| compound | space group | theory | result |
|---|---|---|---|
| Zr6PdZn | Pm-3, cubic | DFT-r2SCAN | unscreened plasma energy of free electrons 3.83 eV; lowest plasmon 15.56 eV; plasmonic quality −ε1/ε2 at 633 nm 0.60; sunlight absorbed by an opaque piece 33 %; daylight through a 10 nm film 20 %; mean interband ε2 from 800 to 2500 nm 49 |
| KMo(SO4)2 | P-3, trigonal | r²SCAN+U | energy of formation -1.86 eV/atom |
| ZnNiF5 | C2/c | r²SCAN+U | mean Bader charge (Zn) 1.59 e; mean Bader charge (Ni) 1.77 e; mean Bader charge (F) -0.67 e |
| Ac4Cu3GaO12 | Im-3m, cubic | DFT-r2SCAN | states at Fermi level with spin-orbit coupling 0.09 per eV per atom |